La2Au4Ga3Si in P-4m2 was studied in DFT (r2SCAN), where its R(450 nm) equals 50 %, its R(550 nm) equals 56 %, its R(633 nm) equals 54 % and its R(650 nm) equals 54 %.

Within r2SCAN+U, ZnMnRuO6 in P42nm is found to have a shortest Mn–O distance of 1.87 angstrom, a shortest Ru–O distance of 1.89 angstrom and a shortest Zn–O distance of 2.00 angstrom.

Within r2SCAN+rVV10 shifted to the HSE06 gap, K2Y2NpS6 in C2/m is found to have a direct absorption edge (α = 1 μm⁻¹) of 3.24 eV, a calculated absorption onset energy minus bandgap of 0.19 eV, a direct absorption edge (α = 10 μm⁻¹) of 4.05 eV, an α_direct at λ = 589 nm of 0.00 per μm and an ideal solar conversion efficiency of a 0.5 micron thick PV cell without phonon-assisted absorption of 1.6 %.

Within DFT (r2SCAN), Cs3OsH7 in Fmm2 is found to have an E_form of -0.33 eV atom⁻¹.

C12H14Cl4N2O2U in P-1 was studied in r2SCAN+rVV10, where its stiffness coefficient c44 equals 9.8 GPa, its stiffness coefficient c55 equals 12.0 GPa, its stiffness coefficient c66 equals 9.3 GPa, its stiffness coefficient c14 equals -7.2 GPa, its stiffness coefficient c15 equals -9.6 GPa and its stiffness coefficient c16 equals 9.7 GPa.

NaLiTcF6 in P-31c was studied in hybrid DFT (HSE06), where its calculated band gap Eg equals 4.49 eV.

Within DFT (r2SCAN), SrRhZnIn in R3m is found to have a spectral width of the indefinite-permittivity range of 0.05 eV and a mean imaginary dielectric constant ε₂ due to interband transitions at wavelengths of 800 to 2500 nm of 46.

Within hybrid DFT (HSE06), LiPbP in R-3m is found to have a calculated smallest direct gap of 0.52 eV, a calculated energy gap including spin-orbit interaction of 0.31 eV and a calculated direct band gap with SOC of 0.31 eV.